Simulation summary

At the r2SCAN on HSE06 geometries level, the Y-O pair (Y_Al–O_i) in α-Al2O3 (R-3c) (charge -1, spin 1/2, about C1 symmetry, nucleus: O with 3 Al at 1.84 to 2.00 Å and 1 O at 1.86 Å, with the most spin) (remark: this charge is never the stable one; in a test radical the isotropic part was over 25% off the all-electron value) shows a ¹⁷O isotropic hyperfine coupling constant of -90.2 MHz and an axial component of the ¹⁷O hyperfine tensor, (A∥ − A_iso)/2 of -88.6 MHz.
At the PBEsol on HSE06 geometries level, Al on Hf's site next to interstitial Cu in monoclinic HfO2 (P21/c) (charge +1, spin 1/2, about C1 symmetry, nucleus: O with 1 Cu at 1.92 Å and 3 Hf at 2.12 to 2.18 Å, 1.92 Å from the atom with the most spin) shows a ¹⁷O isotropic hyperfine coupling constant of -23.0 MHz, an axial component of the ¹⁷O hyperfine tensor, (A∥ − A_iso)/2 of -16.0 MHz, a ¹⁷O nuclear quadrupole coupling e²Qq/h of -3.18 MHz and a net unpaired spin inside the atomic Voronoi polyhedron of 0.094 electrons.